Computed values

HSE gives a vanadium dopant on a Si site paired with a H interstitial defect in 4H-CSi (4H, defect at Si(k), charge state +1 with S = 1/2, symmetry close to C1) a net spin on all the C atoms of 0.00 electrons, a net spin on all the H atoms of 0.02 electrons, a net spin on all the Si atoms of 0.03 electrons and a net spin on all the V atoms of 0.95 electrons.
DD-PBE0 on HSE06 geometries gives C on O's site next to Sc on Hf's site in HfO2 (space group Pca21) (charge 0, spin 1/2, on the O site with 3 Hf at a mean 2.10 Å, about C1 symmetry) (remark: this charge is never the stable one; the electron may be partly the host's own) a net spin on all the C atoms of 0.61 electrons, a net spin on all the Hf atoms of 0.13 electrons, a net spin on all the O atoms of 0.24 electrons and a net spin on all the Sc atoms of 0.02 electrons.
r2SCAN on HSE06 geometries gives Mg_{C}–N_{C} in C (space group Fd-3m, no. 227) (charge state +1, S = 1, approximately C_3v symmetry) a net spin on all the C atoms of 1.88 electrons, a net spin on all the Mg atoms of 0.12 electrons and a net spin on all the N atoms of 0.00 electrons.